At the r²SCAN+rVV10 level, Ag2IrF8 (C2/m) shows a net spin moment of 0.27 Bohr magnetons per atom.
At the r²SCAN+U shifted to the HSE06 gap level, monoclinic Na3MoF6 (P2_1/c) shows a zero-frequency electronic refractive index of 1.47, an ε_inf of 2.15, an index of refraction n for 589 nm light of 1.48, a long-wavelength birefringence of 0.006, a birefringence (λ = 589 nm) of 0.007 and an Abbe value of 65.
At the HSE06 level, SrMn2PN2 (P21) shows a computed lowest direct bandgap of 0.77 eV.
At the r2SCAN level, Sr2MgNi4Ge3 (P-4m2) shows a Mg quadrupolar coupling constant C_Q (absolute value) of 3.57 MHz and a maximum magnesium nuclear quadrupole resonance (NQR) frequency of 1.07 MHz.